## ordered AlP0.25As0.5Sb0.25 (space group R3m)
GGA-PBEsol results
remark: doubtful
total (electronic + ionic) dielectric constant: 12

## Rb2K3AgO2Te (space group Pmm2)
GGA-PBEsol results
total (electronic + ionic) dielectric constant: 8